First-principles data

- WSb$_{2}$O$_{6}$ (Fmm2): Meep, on r²SCAN with the gap of HSE06 metalens zone efficiency at 532 nm 46 %